- CdSiO₃ (C2/m): GGA-PBE shortest interatomic distance 1.606 angstrom
- hafnium zirconium nitride (HfZrN₂) (C2/m): GGA-PBEsol shortest interatomic distance 2.230 angstrom
- hafnium zirconium oxide (HfZrO₄) (P2₁): GGA-PBEsol shortest interatomic distance 2.041 angstrom
- niobium vanadium carbide (NbVC) (P2₁/m): GGA-PBEsol shortest interatomic distance 2.037 angstrom
- Ti₂CoCu intermetallic (P2₁/m): LDA shortest interatomic distance 2.326 angstrom
- β-TaNO (P21/c): GGA-PBEsol shortest interatomic distance 2.009 angstrom
- FeCu₃ intermetallic (P4/mmm), (1 1 0) surface plane, film 5.4 angstroms in thickness: GGA-PBE (remark: doubtful) shortest interatomic distance 2.452 angstrom
- In₃GaTe₂Se₂ (C2): r²SCAN shortest interatomic distance 2.443 angstrom